Calculated properties

| formula | symmetry | case | functional | remark | result |
|---|---|---|---|---|---|
| hexagonal TiMoN$_2$ | P$\bar{6}$m2 | - | GGA-PBEsol | - | DOS within ~0.2 eV of E$_F$ 0.578 states/eV per atom; ⟨v$_F$⟩ 2.698 10⁵ m/s |
| tetragonal CrNbN$_2$ | P4/mmm | - | r²SCAN | - | DOS within ~0.2 eV of E$_F$ 0.433 states/eV per atom; ⟨v$_F$⟩ 6.145 10⁵ m/s; spin polarization near E$_F$ 11.68 %; max. atomic spin moment m$_s$ 2.851 Bohr magnetons |
| rhombohedral Ti$_2$NbTa$_2$Si$_5$ | R3m | - | GGA-PBE | - | DOS within ~0.2 eV of E$_F$ 0.583 states/eV per atom |
| tetragonal SbGa$_2$N$_2$As | I$\bar{4}$m2 | - | GGA-PBE | - | DOS within ~0.2 eV of E$_F$ 0.294 states/eV per atom |
| orthorhombic AlSb | Cmcm | -3% uniaxial strain along [010] | GGA-PBE | - | DOS within ~0.2 eV of E$_F$ 0.364 states/eV per atom; strain energy E$_s$ 2.131 meV atom⁻¹; longitudinal stress in uniaxial tension (+) or compression (−) -1.007 GPa |
| orthorhombic AuPb$_4$ | Ccce | - | r²SCAN | - | DOS within ~0.2 eV of E$_F$ 0.501 states/eV per atom |
| cubic LiPd$_2$As | Fm$\bar{3}$m | - | GGA-PBE | - | DOS within ~0.2 eV of E$_F$ 0.521 states/eV per atom; ⟨v$_F$⟩ 5.245 10⁵ m/s |
| orthorhombic Ag$_2$CuSn | Pmn2$_1$ | at 5 GPa | SCAN | - | DOS within ~0.2 eV of E$_F$ 0.232 states/eV per atom |
| orthorhombic FeCoPdNi | Pmmm | -3% uniaxial strain along [010] | BLYP | - | DOS within ~0.2 eV of E$_F$ 0.692 states/eV per atom; spin polarization near E$_F$ -61.92 %; max. atomic spin moment m$_s$ 2.901 Bohr magnetons |
| trigonal W$_4$TiCN$_4$ | P3m1 | - | WC | - | DOS within ~0.2 eV of E$_F$ 0.508 states/eV per atom |
| GeSi4C4Sn | P3m1 | at 4 GPa | r2SCAN+rVV10 | - | DOS within ~0.2 eV of E$_F$ 0.166 states/eV per atom |
| tetragonal SnSiTe | P4/nmm | - | rev-vdW-DF2 | - | DOS within ~0.2 eV of E$_F$ 0.441 states/eV per atom |
| monoclinic Ir$_2$PtNiSi$_4$ | Pm | - | RPBE | - | DOS within ~0.2 eV of E$_F$ 0.241 states/eV per atom |
| NiCuAl2 | P4/mmm | -0.5% biaxial strain in the (100) plane | GGA-PBEsol | - | DOS within ~0.2 eV of E$_F$ 0.224 states/eV per atom; ⟨v$_F$⟩ 9.286 10⁵ m/s; strain energy E$_s$ 0.299 meV atom⁻¹; average in-plane normal stress (+ tensile, − compressive) -0.712 GPa |
| hexagonal Pd$_6$GeSi$_2$ | P$\bar{6}$ | -1% uniaxial strain along [0001] | SCAN | doubtful: the k-mesh, or the interpolation on it, may be too coarse | DOS within ~0.2 eV of E$_F$ 0.196 states/eV per atom |
| cubic LiPtGa$_2$ | Fm$\bar{3}$m | - | GGA-PBE | - | DOS within ~0.2 eV of E$_F$ 0.232 states/eV per atom; ⟨v$_F$⟩ 10.54 10⁵ m/s |